| formula | symmetry | theory | result | measured |
|---|---|---|---|---|
| V3O4 | P2/c, monoclinic | r2SCAN | D_calc 5.02 g/cc; energy above the convex hull of competing phases 45 meV atom⁻¹; cohesive energy 6.13 eV atom⁻¹ | - |
| Ga2O3 | Fddd | r2SCAN | D_calc 6.02 g/cc; energy above the convex hull of competing phases 149 meV atom⁻¹; cohesive energy 4.78 eV atom⁻¹ | Ga2O3 (C2/m): cohesive energy 4.94 eV per atom (heats of formation); Ga2O3 (hexagonal): density 6440 kg/m³ |
| AlAg3Ge2 | Imma, orthorhombic | r2SCAN | D_calc 7.27 g/cc; energy above the convex hull of competing phases 49 meV atom⁻¹; cohesive energy 3.32 eV atom⁻¹; DOS(EF) 0.21 per eV per atom | - |
| Mg7VO8 | R-3m | r2SCAN+U | D_calc 3.86 g/cc; energy above the convex hull of competing phases 0 meV atom⁻¹ | - |
| MnYSr2O5 | P-42_1m, tetragonal | r2SCAN+U | D_calc 5.26 g/cc; energy above the convex hull of competing phases 62 meV atom⁻¹; DOS(EF) 0.11 per eV per atom | - |
| WZrBaN4 | P-1, triclinic | r2SCAN | D_calc 6.75 g/cc; energy above the convex hull of competing phases -93 meV atom⁻¹; cohesive energy 6.27 eV atom⁻¹ | - |
| Ni2NbTi | P2_1/c, monoclinic | r2SCAN | D_calc 7.83 g/cc; energy above the convex hull of competing phases 17 meV atom⁻¹; cohesive energy 5.42 eV atom⁻¹; DOS(EF) 0.90 per eV per atom | - |
| GaCuSi2 | Cmmm, orthorhombic | r2SCAN | D_calc 4.57 g/cc; energy above the convex hull of competing phases 46 meV atom⁻¹; cohesive energy 4.03 eV atom⁻¹; DOS(EF) 0.17 per eV per atom | - |
| NbCrO5 | P2_1/c, monoclinic | r2SCAN+U+rVV10 | D_calc 4.17 g/cc; energy above the convex hull of competing phases 78 meV atom⁻¹ | - |
| Sc3O5 | P-1, triclinic | r2SCAN | D_calc 3.83 g/cc; energy above the convex hull of competing phases 119 meV atom⁻¹; cohesive energy 6.79 eV atom⁻¹ | - |
| ordered Mg0.5Zn0.5O | P3m1, trigonal | r2SCAN | D_calc 4.28 g/cc; energy above the convex hull of competing phases 53 meV atom⁻¹; cohesive energy 4.47 eV atom⁻¹ | - |
| Mg3Si2S6 | P-31c, trigonal | r2SCAN+rVV10 | D_calc 2.47 g/cc; cohesive energy 4.30 eV atom⁻¹ | - |
| cristobalite-type phosphoryl nitride | I2_12_12_1, orthorhombic | r2SCAN | D_calc 2.71 g/cc; energy above the convex hull of competing phases -56 meV atom⁻¹; cohesive energy 4.96 eV atom⁻¹ | - |
| GeTeS4 | P1 | r2SCAN+rVV10 | D_calc 3.40 g/cc; energy above the convex hull of competing phases 41 meV atom⁻¹; cohesive energy 3.30 eV atom⁻¹ | - |
| Cd4Hg3Te6I2 | Cm, monoclinic | r2SCAN+rVV10 | D_calc 6.45 g/cc; cohesive energy 2.08 eV atom⁻¹ | - |
| TiCrO3 | P-1, triclinic | r2SCAN+U | D_calc 4.79 g/cc; energy above the convex hull of competing phases 23 meV atom⁻¹ | - |
| Au5Pt4P | Cmmm, orthorhombic | r2SCAN | D_calc 18.19 g/cc; energy above the convex hull of competing phases 18 meV atom⁻¹; cohesive energy 4.46 eV atom⁻¹; DOS(EF) 0.30 per eV per atom | - |
| CoSbO3 | P2_1/c, monoclinic | r2SCAN+U+rVV10 | D_calc 6.28 g/cc; energy above the convex hull of competing phases 67 meV atom⁻¹ | - |
| GeBN2Cl | P3, trigonal | r2SCAN+rVV10 | D_calc 3.12 g/cc; energy above the convex hull of competing phases 98 meV atom⁻¹; cohesive energy 5.09 eV atom⁻¹ | - |
| BiAs | R-3m | r2SCAN+rVV10 | D_calc 8.20 g/cc; cohesive energy 2.78 eV atom⁻¹; DOS(EF) 0.081 per eV per atom | - |
| Nb3N | C2/m | r2SCAN | D_calc 8.11 g/cc; energy above the convex hull of competing phases 72 meV atom⁻¹; cohesive energy 6.74 eV atom⁻¹; DOS(EF) 0.53 per eV per atom | - |
| NbZrO3N | P2_1, monoclinic | r2SCAN | D_calc 6.01 g/cc; energy above the convex hull of competing phases 54 meV atom⁻¹; cohesive energy 7.05 eV atom⁻¹ | - |
| Al6Rh4FeLi | P-3m1, trigonal | r2SCAN | D_calc 6.69 g/cc; energy above the convex hull of competing phases 19 meV atom⁻¹; cohesive energy 4.99 eV atom⁻¹; DOS(EF) 0.20 per eV per atom | - |
| CdCu3SbS5 | Pmn2_1, orthorhombic | r2SCAN+rVV10 | D_calc 4.82 g/cc; energy above the convex hull of competing phases 40 meV atom⁻¹; cohesive energy 3.57 eV atom⁻¹; DOS(EF) 0.04 per eV per atom | - |